PET-OMat-S (machine-learned potential) run on CoAg3C6As6 (space group P-31m) (remark: without LO-TO splitting) finished: highest Γ-point phonon frequency = 1089 1/cm
PET-MAD-S 1.6 (machine-learned potential) run on CaPd2As3P (space group Imm2, #44) finished: elastic Debye temperature θD = 204.5 K
r2SCAN+D3(BJ)-ATM run on Cs2AgAuCd2Se4 (space group C2/m, #12) (remark: doubtful: it includes the strain energy of another functional's geometry) finished: formation energy referenced to the Cmme phases of CsAuCdSe2 and CsAgCdSe2 = -2.790 meV/atom
DFT (LDA) run on ScMo5 (space group P4/mmm, #123) finished: near-Fermi-level density of states (DOS, window half-width ≈ 0.2 eV) = 0.768 states/eV per atom
DFT-HSE06 run on Mg2Zn3SSe4 (space group R3m, #160) (remark: without LO-TO splitting) finished: highest Γ-point phonon frequency = 337 1/cm
DFT-PBEsol run on Rb4H4TeSSe2 (space group Cm, #8) (remark: without LO-TO splitting) finished: highest Γ-point phonon frequency = 2501 1/cm
PET-OMat-S (machine-learned potential) run on LuSc2In2N5 (space group Imm2, #44) finished: lowest zone-center optical phonon frequency (negative if imaginary) = 90.94 1/cm, direction-averaged lattice contribution to the thermal conductivity at 300 K = 7.240 W/mK, directionally averaged lattice thermal conductivity at 300 K without isotope scattering = 7.243 W/mK
rSCAN run on Ba2RuTlO6 (space group Fm-3m, #225) (remark: not the ground state) finished: largest single-site spin moment (m_max) = 2.029 Bohr magnetons
DFT-HSE06 run on delafossite PdCoO2, +1.6% (10-10) biaxial strain finished: mean atomic volume = 10 Å3/atom
mBEEF run on Ca2YS3 (space group P-3m1, #164), ε_[0001] = -1.5%, uniaxial finished: near-Fermi-level density of states (DOS, window half-width ≈ 0.2 eV) = 0.235 states/eV per atom, elastic strain energy = 1.251 meV/atom, stress along the uniaxial loading direction (positive for tension) = -1.371 GPa
PET-OMAD-S (machine-learned potential) run on ScNbV2P2 (space group I4mm, #107) (remark: without LO-TO splitting) finished: highest Γ-point phonon frequency = 387 1/cm
PBEsol+DMFT run on TiO (titanium monoxide) (space group P-62m, #189) finished: largest long-lived d-shell local moment in the paramagnetic state = 0.000 Bohr magnetons, max. instantaneous d moment = 1.476 Bohr magnetons, quasiparticle mass enhancement = 1.212
DFT-PBEsol run on TiAl3 (space group P63/mmc) finished: mean atomic volume = 15 Å3/atom
DFT-PBEsol run on LaAlSeS (space group Pm, #6) finished: calculated VBM–CBM gap = 1.0 eV
HSE12+SOC run on Ba2SnS4 (space group P21/m, #11) finished: calculated VBM–CBM gap = 3.6 eV
DFT-r2SCAN run on YScCuIn (space group F-43m, #216) finished: mean atomic volume = 22 Å3/atom